First-principles data

* In3P2Sb (P3m1, no. 156): revPBE+D3(BJ) K0 56 GPa
* Mn2Cd3Te5 (R-3m, no. 166), uniaxial [11-20] strain of +2.25%: GGA-PBEsol (remark: not the ground state) density of states within about 0.2 eV of the Fermi energy 0.407 states/eV per atom, spin polarization P close to the Fermi level 11.99 %, highest spin moment of any atom 4.098 μ_B, E_strained − E_unstrained 2.488 meV per atom, uniaxial stress σ (positive in tension) 1.406 GPa
* Mo2V2S7Te (P3m1): PBE+D3(BJ) magnetization M 0.12 μ_B/atom
* In (R-3m, no. 166): GGA-PBE (remark: doubtful) density of states within about 0.4 eV of the Fermi energy 0.422 states/eV per atom
* Ti3ZrGe4Si4 (C2, no. 5): GGA-PBEsol V/N 15.2 Å^3/atom
* ZrAl2O5 (Cmcm, no. 63), [100]–[001] shear strain: +1.12%: GGA-PBE calculated E_gap 4.88 eV
* Ga3Al4P7 (R3m), R3m order with 43% unlike pairs: r²SCAN V/N 20.4 Å^3/atom
* Hf2S3Se (P3m1, no. 156), biaxially strained by -3% in the (0001) plane: rev-vdW-DF2 calculated E_gap 0.00 eV
* AlGa3N4 (P-43m, no. 215), biaxially strained by -1% in the (001) plane: GGA-PBEsol V/N 11.0 Å^3/atom
* WNb2CrN4 (P-3m1): DFT-LDA (remark: not the ground state) magnetization M 0.00 μ_B/atom
* ZnMg3O4 (Pm-3m, no. 221), at p = 10 GPa: rigid-ion Morse (force field) V/N 8.9 Å^3/atom
* NbW2HfO8 (P2/m, no. 10): AM05 density of states within about 0.4 eV of the Fermi energy 0.443 states/eV per atom
* PbCs2O3 (Cmcm, no. 63), biaxially strained by +3% in the (001) plane: GGA-PBE calculated E_gap 1.60 eV
* TiHfSr2O6 (Amm2, no. 38), biaxially strained by -1.5% in the (001) plane: r²SCAN (remark: doubtful) shortest Ti–neighbor distance in the first coordination shell 1.848 Å
* TiAl (Pmm2): GGA-PBE V/N 16.5 Å^3/atom
* α-ZrNCl (Pmmn): MACE-MPA-0+D3(BJ) (machine-learned potential) Hill shear modulus 24.74 GPa, VRH Young's modulus 60.16 GPa, Poisson's ratio νH in the Hill approximation 0.216